Calculations on ordered AgSn0.5Si0.5Te2 (space group Fmm2, orthorhombic) with r²SCAN and r²SCAN+rVV10 yield a maximum polar-mode LO frequency ωLO of 363 cm^-1.
With r2SCAN, we obtain for Li3B7O12 (space group P-1, triclinic) a maximum polar-mode LO frequency ωLO of 1538 cm^-1.
With r²SCAN+U and HSE06, we obtain for Sr6Ni5O15 (space group R32, rhombohedral) a maximum polar-mode LO frequency ωLO of 697 cm^-1.
With r²SCAN and HSE06, we obtain for Gd2Si2O7 (space group C2/m, monoclinic) a maximum polar-mode LO frequency ωLO of 1129 cm^-1.
With r²SCAN and r²SCAN+rVV10, we obtain for Bi2Te2S (space group R3m, rhombohedral) a maximum polar-mode LO frequency ωLO of 216 cm^-1.
Calculations on MnN2F4 (space group C2/m, monoclinic) with r²SCAN+U+rVV10 and HSE06 yield a maximum polar-mode LO frequency ωLO of 834 cm^-1.
Calculations on YPSe4 (space group P-1, triclinic) with r²SCAN and r²SCAN+rVV10 yield a maximum polar-mode LO frequency ωLO of 481 cm^-1.
With r²SCAN and HSE06, we obtain for Ba2(O2)F6 (space group P-1, triclinic) a maximum polar-mode LO frequency ωLO of 358 cm^-1.
With r²SCAN and r²SCAN+rVV10, we obtain for MgHg2Cd2Se5 (space group I-4m2) a maximum polar-mode LO frequency ωLO of 313 cm^-1.
Calculations on PtS2 (space group R-3m, rhombohedral) with r²SCAN and r²SCAN+rVV10 yield a maximum polar-mode LO frequency ωLO of 338 cm^-1.
Calculations on BaTbAgS3 (space group C2/m, monoclinic) with r²SCAN and r²SCAN+rVV10 yield a maximum polar-mode LO frequency ωLO of 303 cm^-1.
With r2SCAN, we obtain for Li3GaSiO5 (space group Pna21) a maximum polar-mode LO frequency ωLO of 1080 cm^-1.
With r2SCAN, we obtain for BiSc2SbO8 (space group Cmmm) a maximum polar-mode LO frequency ωLO of 768 cm^-1.
Calculations on Ba2MgTeO6 (space group Fm-3m) with r2SCAN yield a maximum polar-mode LO frequency ωLO of 701 cm^-1.
Calculations on Sr3ScRhO6 (space group R-3c, rhombohedral) with r2SCAN yield a maximum polar-mode LO frequency ωLO of 639 cm^-1.
With r2SCAN, we obtain for LaBSe3 (space group Pna2_1, orthorhombic) a maximum polar-mode LO frequency ωLO of 765 cm^-1.